Calculated properties

SrO2 (P42/mnm) / RPA@r²SCAN / formation energy from the elements: -2.07 eV per atom; vs lab value: SrO2 (I4/mmm): formation enthalpy -631.4 kJ/mol (298 K)
Mg2AsN3 (Cmc21) / PET-OMAD-S (machine-learned potential) / formation energy from the elements: -0.56 eV per atom
AlAsO$_{4}$ (F-43m) / r²SCAN-L / formation energy from the elements: -1.98 eV per atom; vs lab value: AlAsO4 (P3121): formation enthalpy -1431.1 kJ/mol (298.15 K)
PbMoSe4 (I41/a) / WC (remark: doubtful: it includes the strain energy of another functional's geometry) / formation energy from the elements: -0.19 eV per atom
PSbSe (Immm) / r²SCAN / formation energy from the elements: 0.22 eV per atom
silver antimonide Ag$_{2}$Sb (Fm-3m) / GGA-PBEsol / formation energy from the elements: 0.12 eV per atom
calcium indium germanide CaIn$_{2}$Ge$_{2}$ (P-3m1) / OFR2 / formation energy from the elements: -0.33 eV per atom
NbRuIrCo intermetallic (Pmmm) / GGA-PBEsol / formation energy from the elements: -0.34 eV per atom
potassium lithium cadmium sulfide KLiCdS$_{2}$ (P3m1) / GGA-PBEsol / formation energy from the elements: -1.07 eV per atom
Lu2Si2O7 (P21/c) / GGA-PBEsol / formation energy from the elements: -3.27 eV per atom
Ti2Ag4SeSTe4 (Cm, #8) / optB88-vdW (remark: doubtful: it includes the strain energy of another functional's geometry) / formation energy from the elements: -0.40 eV per atom
zirconium titanium nitride ZrTi$_{2}$N$_{3}$ (P-6m2) / GGA-PBEsol / formation energy from the elements: -1.79 eV per atom